DFT results

We ran AM05 on a nanosheet of ZrNCl and found that its electron affinity χ is 4.76 eV.

When a neutral Al_{i} center in gamma-LiAlO2 (32-site supercell, all Δμ = 0 relative to the elemental phases) is calculated with GGA-PBE (remark: doubtful: it includes the strain energy of another functional's geometry), the energy of formation is 4.65 eV.

We ran GGA-PBE on rh-In2O3(0001) surface (thickness t = 9.8 Å) and found that its electron affinity χ is 5.07 eV. Experiment gives In2O3 (Ia-3) an electron affinity of 4.5 eV.

When HfWC (P3m1) is calculated with GGA-PBE, the density of electronic states g(E) within roughly 0.2 eV on either side of the Fermi level is 0.357 states/eV per atom and the mean magnitude of the group velocity on the Fermi surface is 2.225 10⁵ m/s.

We ran GLLB-SC on a nanosheet of ScGe2SbSe5 (#156) (number of layers: 1) and found that its calculated VBM–CBM gap is 1.28 eV.

We ran PET-OMAD-S+D3(BJ) (machine-learned potential) on In2SeS (#156) and found that its ΔH_f is -0.50 eV atom⁻¹.

When Ga6P2As3Sb (#8) is calculated with PET-MAD-S 1.6 (machine-learned potential), the ΔH_f is -0.41 eV atom⁻¹.

We ran GGA-PBE on a neutral Sb vacancy in a sheet of BiSbS3 (20-atom cell) (remark: doubtful: the moment doesn't fit the electron count, so bands are partly filled on this k-mesh) and found that its net spin magnetic moment per cell is 0.778 Bohr magnetons and its highest spin moment of any atom is 0.096 Bohr magnetons.